Calculated properties

tetragonal Tl2NiCrF6 (I4/mmm) by r2SCAN+U -> hole eff. mass (ab plane) 1.7 m_0
K3CrRh2Se6 (C2/m) by r2SCAN -> effective mass of holes at 16° to the a-axis 0.95 m_0, hole effective mass along the b axis 1.6 m_0, valence-band hole effective mass at an angle of 16° to the reciprocal axis c* 3.7 m_0
trigonal RbCaErBr6 (P-31c) by r2SCAN+rVV10 -> hole eff. mass (ab plane) 11 m_0, mh* along c 2.2 m_0
orthorhombic Na3LiF4 (Cmmm) by r2SCAN -> mh* along c 6.5 m_0, hole effective mass along the b axis 6.7 m_0, hole effective mass along the a axis 6.8 m_0